Compound, Case, Theory, Remark, Result
isolated neutral F–Cl atom pair, "lowest-energy state found, with respect to the isolated atoms", scalar-relativistic MP2, not checked against measurements, interatomic potential at 0.1 Å 11320.8 eV; interatomic potential at 0.125 Å 7949.5 eV; interatomic potential at 0.15 Å 5870.3 eV; interatomic potential at 0.2 Å 3478.6 eV; interatomic potential at 0.25 Å 2191.9 eV; interatomic potential at 0.3 Å 1450.5 eV
isolated neutral Tc–Pb atom pair, "lowest-energy state found, with respect to the isolated atoms", scalar-relativistic MP2, "not checked against measurements; lacks spin-orbit coupling, which matters here", interatomic potential at 1.1 Å 191.1 eV; interatomic potential at 1.2 Å 125.8 eV; interatomic potential at 1.3 Å 83.20 eV; interatomic potential at 1.4 Å 54.71 eV; interatomic potential at 1.6 Å 23.26 eV; interatomic potential at 1.8 Å 8.471 eV